Simulation summary

[DFT-r2SCAN] trigonal intermetallic Nb2AgCu3 [P3m1]: E_f = 0.24 eV atom⁻¹
[SCAN] tetragonal SnWO5 (tin tungsten oxide) [I4mm]: average electron effective mass = 1.31 m_0
[DFT-PBEsol] tetragonal Sr2ZrRuO6 (strontium zirconium ruthenium oxide) [I4/m] (remark: doubtful: it includes the strain energy of another functional's geometry): E_f = -2.64 eV atom⁻¹
[rVV10] tetragonal BAlP2 [P-4m2]: volume per atom = 16.2 Å^3/atom
[DFT (LDA)] PbSn [R-3m], +3% biaxial strain in the (10-10) plane: electronic DOS in a window of about ±0.2 eV centered on the Fermi energy = 0.489 states/eV per atom, mean Fermi velocity ⟨vF⟩ = 14.03 10⁵ m/s, average in-plane stress (tensile positive) = 0.013 GPa
[DFT-PBE] ScVCu2 [P4/mmm]: electronic DOS in a window of about ±0.2 eV centered on the Fermi energy = 0.951 states/eV per atom, mean Fermi velocity ⟨vF⟩ = 2.629 10⁵ m/s, near-EF spin polarization = 16.48 %, maximum site-projected spin moment = 1.199 Bohr magnetons
[DFT-PBEsol] tetragonal CSi3 [P-4m2]: volume per atom = 14.6 Å^3/atom
[PET-MAD-S 1.6 (machine-learned potential)] trigonal ordered AuCl0.5I0.5 [P3m1]: softest optical mode frequency at q = 0 (negative if unstable) = -74.25 cm⁻¹
[DFT-HSE06] BaMgTi2O6 [Pmm2]: calculated Eg (direct) = 4.708 eV
[MACE-MPA-0 (machine-learned potential)] orthorhombic YIn2GaP4 (yttrium indium gallium phosphide) [Pmm2]: E_f = -0.32 eV atom⁻¹
[DFT-PBEsol] orthorhombic cesium strontium chloride [Cmcm], +1.5% biaxial strain in the (100) plane: volume per atom = 33.7 Å^3/atom
[DFT-r2SCAN] tetragonal ordered Sc0.5In0.5N [P4/mmm], +0.5% uniaxial strain along [110]: average electron effective mass = 0.13 m_0
[DFT-PBEsol] trigonal Li2TaO2 (lithium tantalum oxide) [P-3m1]: volume per atom = 9.0 Å^3/atom
[PBE+U] Fe3Nb4O12F2 [R-3m]: cell length a = 7.408 Å, unit-cell parameter c = 17.77 Å
[r2SCAN+rVV10] hexagonal intermetallic NbMoPt6 [P-6m2] (remark: doubtful: it includes the strain energy of another functional's geometry): E_f = -0.49 eV atom⁻¹
[DFT-PBEsol] rhombohedral PbSi4Ge5 [R3m]: electronic DOS in a window of about ±0.2 eV centered on the Fermi energy = 0.130 states/eV per atom